ordered GeSe<sub>0.5</sub>S<sub>0.5</sub> in No. 26, (012) face / r2SCAN+rVV10 / surface energy 0.37 J/m²
TaWReBe in F-43m, (110) surface / r2SCAN / surface energy 2.25 J/m²
Hf<sub>12</sub>Ti<sub>8</sub>Be<sub>2</sub>Ga<sub>5</sub>Sb<sub>9</sub> in No. 189, (10-10) face / PBEsol / surface energy 1.42 J/m²
GaSiAsSe in No. 160, (11-20) face / r2SCAN+rVV10 / surface energy 1.11 J/m²